DFT results

| crystal | system | method | remark | result |
|---|---|---|---|---|
| Si(110) covered by a monolayer of hydrogen (one atom bound to each uppermost Si) | reaction Si-H* + HfCl4 → Si-HfCl3* + HCl, lateral cell area: 1.25 nm² | HSE06-D3(BJ)//r²SCAN+rVV10 | not checked against measurements | ΔE, separated reactants → adsorbed products 1.08 eV; ΔE$_{rxn}$ (separated reactants → separated products) 1.30 eV; gaseous product desorption energy 0.22 eV |
| Cu (111), bare | reaction Ru(tmm)(CO)3 → Ru(tmm)(CO)2* + CO* (Ru(tmm)(CO)3 = tricarbonyl(trimethylenemethane)ruthenium) at a full inhibitor layer of p-toluidine (bound by toluidine → C7H8N* + ½ H2; 4.0 per nm²), less one molecule per cell,, lateral cell area: 1.48 nm² | rev-vdW-DF2//r²SCAN+rVV10 | not checked against measurements; the inhibitors move aside, over an unknown barrier | ΔE, separated reactants → adsorbed products -0.39 eV |
| a-MoO$_{3}$ with 4.1 OH/nm² (Mo native oxide model) | reaction O-H* + MoO2Cl2 → O-MoO2Cl* + HCl at a full inhibitor layer of pyridine (bound by pyridine → C5H4N* + H*; 2.0 per nm²), lateral cell area: 1.46 nm² | rev-vdW-DF2//r²SCAN+rVV10 | not checked against measurements; one patch of a glass that a learned potential made | ΔE, separated reactants → adsorbed products -0.91 eV |
| amorphous HfO2 with 6.7 OH per nm² | reaction [C6H6N]* + HfCp(OMe)3 → OMe* + [C6H6N]Hf(C5H5)(OMe)2 (HfCp(OMe)3 = (cyclopentadienyl)trimethoxohafnium) at a full inhibitor layer of aniline (bound by aniline + OH* → C6H6N* + H2O; 4.2 per nm²), less one molecule per cell,, 1.19 nm² cell | HSE06-D3(BJ)//r²SCAN+rVV10 | not checked against measurements; in the adsorbed product the ligand only bridges to the surface; one patch of a glass that a learned potential made | ΔE, separated reactants → adsorbed products -0.46 eV |
| a-SiO$_{2}$ (4.1 OH/nm²) | reaction [C2H3O2]* + RuCpEt(CO)2 → [C2H3O2]Ru(C5H5)Et(CO)* + CO (RuCpEt(CO)2 = dicarbonyl(cyclopentadienyl)(ethyl)ruthenium) at a full inhibitor layer of acetic acid (bound by AcOH + OH* → C2H3O2* + H2O; 3.4 per nm²), lateral cell area: 1.45 nm² | optB88-vdW//r²SCAN+rVV10 | not checked against measurements; one patch of a glass that a learned potential made; the slab has a lower form | ΔE, separated reactants → adsorbed products 0.79 eV; ΔE$_{rxn}$ (separated reactants → separated products) 1.07 eV |
| disordered RuO2 layer on Ru(0001), with 3.8 OH per nm² (a model of ruthenium's native oxide) | reaction Ru(chd)(CO)3 → Ru(chd)(CO)2* + CO (Ru(chd)(CO)3 = tricarbonyl(1,3-cyclohexadiene)ruthenium), 1.57 nm² cell | rev-vdW-DF2//r²SCAN+rVV10 | not checked against measurements; its electronic state is in doubt; one patch of a glass that a learned potential made; other bonds change too | ΔE, separated reactants → adsorbed products -0.06 eV; ΔE$_{rxn}$ (separated reactants → separated products) 0.06 eV; gaseous product desorption energy 0.12 eV |
| bare Ru(0001) | reaction Ru(tmm)(CO)3 → C7H5O3Ru* + H* (by C-H scission; Ru(tmm)(CO)3 = tricarbonyl(trimethylenemethane)ruthenium) at a full inhibitor layer of acetone (bound by acetone → C3H5O* + ½ H2; 4.4 per nm²), less one molecule per cell,, 1.57 nm² cell | optB88-vdW//r²SCAN+rVV10 | not checked against measurements; no path to this product was searched; the inhibitors move aside, over an unknown barrier | ΔE, separated reactants → adsorbed products -2.02 eV |
| bare W(110) | reaction Hf(MeCp)2Me(OMe) → C14H19HfO* + H* (by C-H scission; Hf(MeCp)2Me(OMe) = methoxo(methyl)bis(methylcyclopentadienyl)hafnium) at a full inhibitor layer of butanethiol (bound by BuSH → C4H9S* + ½ H2; 6.1 per nm²), less one molecule per cell,, 1.48 nm² cell | r²SCAN+rVV10 | not checked against measurements; the reference layer relaxed to a lower form | ΔE, separated reactants → adsorbed products 1.03 eV |
| amorphous Al2O3 with 7.2 OH per nm² | reaction MoCl5 → MoCl4* + Cl* at a full inhibitor layer of trimethoxy(phenyl)silane (bound by SiPh(OMe)3 + H* → SiC8H11O2* + CH4O; 1.8 per nm²), 1.11 nm² cell | optB88-vdW//r²SCAN+rVV10 | not checked against measurements; in the adsorbed product the ligand only bridges to the surface; one patch of a glass that a learned potential made; the slab has a lower form | ΔE, separated reactants → adsorbed products -1.19 eV |
| a-Ta$_{2}$O$_{5}$ (4.7 OH/nm²) | reaction MoCl5 → MoCl4* + Cl* at a full inhibitor layer of trimethoxy(propyl)silane (bound by Si(nPr)(OMe)3 + H* → SiC5H13O2* + CH4O; 1.6 per nm²), lateral cell area: 1.27 nm² | rev-vdW-DF2//r²SCAN+rVV10 | not checked against measurements; in the adsorbed product the ligand only bridges to the surface; one patch of a glass that a learned potential made; the slab has a lower form | ΔE, separated reactants → adsorbed products -1.01 eV |
| Cu$_{2}$O(100) with a bridging OH density of 5.6 nm⁻², as a model of the native oxide on Cu | reaction Si(nPr)(OMe)3 → Si(nPr)(OMe)2* + OMe* (with one of the surface's OH pulled off it and onto the Si in the product's settled form, so that the unit has no bond to the surface; Si(nPr)(OMe)3 = trimethoxy(propyl)silane), lateral cell area: 1.43 nm² | optB88-vdW//r²SCAN+rVV10 | not checked against measurements; a product has no bond to the surface, and might desorb | adsorbed-product state energy with respect to the isolated reactants (with annealing of the surface) -1.29 eV |
| bare WC(0001), ending in W | reaction Hf(NEtMe)4 → C12H31HfN4* + H* (by C-H scission; Hf(NEtMe)4 = tetrakis(ethylmethylamido)hafnium), 0.88 nm² cell | RPBE//r²SCAN+rVV10 | not checked against measurements | adsorbed-product state energy with respect to the isolated reactants (with annealing of the surface) -0.05 eV |
| native oxide of Co metal (wurtzite CoO(0001) model, 5.7 bridging OH groups per nm²) | reaction C4H12NSi* + H2 → C4H13NSi + H* at a full inhibitor layer of bis(dimethylamino)dimethylsilane (bound by SiMe2(NMe2)2 + H* → SiC4H12N* + C2H7N; 2.8 per nm²), lateral cell area: 1.40 nm² | r²SCAN+rVV10 | this method missed its lab check on layers' densities and losses | ΔE, separated reactants → adsorbed products 1.07 eV; ΔE$_{rxn}$ (separated reactants → separated products) 1.95 eV; gaseous product desorption energy 0.88 eV |
| bare TiN(100) surface | reaction MoO2Cl2 → MoO2Cl* + Cl* at a full inhibitor layer of 2,2,6,6-tetramethyl-3,5-heptanedione (enol) (bound by Hthd → C11H19O2* + ½ H2; 1.7 per nm²), lateral cell area: 1.78 nm² | r²SCAN+rVV10 | not checked against measurements; its electronic state is in doubt | ΔE, separated reactants → adsorbed products -4.21 eV |
| NH$_{2}$/NH-terminated amorphous Si$_{3}$N$_{4}$ (4.3 NH$_{2}$/nm², 4.3 NH/nm²) | reaction N-H* + Ni(dmap)2 → N-Ni(dmap)* + Hdmap (Ni(dmap)2 = bis(1-dimethylamino-2-propoxo)nickel), lateral cell area: 2.33 nm² | rev-vdW-DF2//r²SCAN+rVV10 | not checked against measurements; a structure isn't fully relaxed; its edge-sharing tetrahedra may be unusually reactive; one patch of a glass that a learned potential made; the slab has a lower form | ΔE, separated reactants → adsorbed products 0.08 eV; gaseous product desorption energy 0.77 eV |
| (2×1)-reconstructed Si$_{0.5}$Ge$_{0.5}$(100) with each dimer atom capped by one H | reaction Si-H* + MoF6 → Si-F* + MoHF5, lateral cell area: 1.22 nm² | r²SCAN+rVV10 | not checked against measurements; one random arrangement of the alloy | ΔE, separated reactants → adsorbed products -0.26 eV; ΔE$_{rxn}$ (separated reactants → separated products) 0.27 eV; gaseous product desorption energy 0.53 eV |
| Mo(110) + (2×1)-O(3-fold hollow) at θ = 1/2 | reaction Ru(tmm)(CO)3 → RuC6H6O2* + CO* (Ru(tmm)(CO)3 = tricarbonyl(trimethylenemethane)ruthenium) at a full inhibitor layer of aniline (bound by aniline → C6H6N* + ½ H2; 3.9 per nm²), lateral cell area: 1.82 nm² | rev-vdW-DF2//r²SCAN+rVV10 | not checked against measurements; the inhibitors move aside, over an unknown barrier | ΔE, separated reactants → adsorbed products 1.72 eV |
| amorphous WO$_{3}$, OH coverage 4.1 nm⁻² (native WOx model) | reaction [C2H3O2]* + MoCl5 → Cl* + [C2H3O2]MoCl4 at a full inhibitor layer of acetic acid (bound by AcOH + OH* → C2H3O2* + H2O; 3.4 per nm²), lateral cell area: 1.46 nm² | r²SCAN+rVV10 | not checked against measurements; one patch of a glass that a learned potential made | ΔE, separated reactants → adsorbed products -0.74 eV; ΔE$_{rxn}$ (separated reactants → separated products) -0.09 eV |